Computed values

We ran r²SCAN on r²SCAN+rVV10 geometries on a freestanding (101)-oriented rutile TiO2 (P42/mnm) film 6 cation layers thick (2×1 supercell (50 Å²), on top and bottom faces alike 1 sets each of 3 O replaced by 2 N) (remark: not checked against measurements; these methods wrongly put other TiO2 phases below rutile) and found that its energy relative to bulk rutile (P42/mnm) and free NH3 and H2O at 0 K is 591.2 meV per cation.